Simulation summary

r²SCAN+rVV10 gives C5H6LiN3O3 in P21/c, monoclinic an elastic tensor component C11 of 94.1 GPa, an elastic tensor component C12 of 9.1 GPa, an elastic tensor component C13 of 22.5 GPa, an elastic tensor component C22 of 31.1 GPa, an elastic tensor component C23 of 12.5 GPa and an elastic tensor component C33 of 36.7 GPa.
HSE06 hybrid DFT gives HfTe in I41md, tetragonal a calculated band-gap energy of 0.00 eV.
r2SCAN meta-GGA predicts that Mg6Ag2Zn in P-3m1 has a real dielectric function ε_1(633 nm) of -31 and an imaginary relative permittivity (2nk) at 633 nm of 21.
r2SCAN meta-GGA gives NbN in P-62m a ⟨q_Bader⟩(Nb) of 1.64 e and a ⟨q_Bader⟩(N) of -1.64 e.